Simulation summary

Crystal	System	Functional	Remark	Permittivity between fields of ±1 MV/cm (along b)	Polarization induced by 1 MV/cm (along b, in the stiffer sense) [μC/cm²]	Energy density stored at 1 MV/cm (along b, in the stiffer sense) [J/cm³]	Polarization induced by 1 MV/cm (along b, in the softer sense) [μC/cm²]	Energy density stored at 1 MV/cm (along b, in the softer sense) [J/cm³]
perovskite BaZrO3 with 1 Sc for Zr and 1 interstitial H in 8 formula units	lowest arrangement found, stress-free, space group Pm, pseudocubic axes a ≤ b ≤ c, single domain at 0 K and fixed strain	r²SCAN+rVV10 with PBEsol's Born charges and ε∞	not checked against measurements	45.2	3.90	1.93	3.93	1.95